First-principles data

Q: What does DFT (r2SCAN) give for AlF3 in Cmcm?
A: The lattice thermal conductivity along a at 300 K by the Boltzmann equation in r2SCAN is 10.07 W/(m K), the lattice thermal conductivity along b at 300 K by the Boltzmann equation in r2SCAN is 8.71 W/(m K), the lattice thermal conductivity along c at 300 K by the Boltzmann equation in r2SCAN is 13.40 W/(m K), the free path beyond which half of the heat is carried at 300 K by the Boltzmann equation in r2SCAN is 9.3 nm, the mean lattice thermal conductivity with one isotope of each element at 300 K by the Boltzmann equation in r2SCAN is 10.73 W/(m K) and the share of the heat-carrying phonons' scattering that is by four-phonon collisions at 300 K by the Boltzmann equation in r2SCAN is 9.0 %.
Experimentally, AlF3 (phase not stated) has a thermal conductivity of 0.31 W/(m K) (cross-plane, 0.194-0.544 um film on sapphire).

Q: What does DFT (r2SCAN) give for SrZn2O3 in Immm?
A: The lattice thermal conductivity along a at 300 K by the Boltzmann equation in r2SCAN is 4.52 W/(m K), the lattice thermal conductivity along b at 300 K by the Boltzmann equation in r2SCAN is 4.96 W/(m K), the lattice thermal conductivity along c at 300 K by the Boltzmann equation in r2SCAN is 4.10 W/(m K), the free path beyond which half of the heat is carried at 300 K by the Boltzmann equation in r2SCAN is 14.9 nm, the mean lattice thermal conductivity with one isotope of each element at 300 K by the Boltzmann equation in r2SCAN is 4.56 W/(m K) and the share of the heat-carrying phonons' scattering that is by four-phonon collisions at 300 K by the Boltzmann equation in r2SCAN is 10.8 %.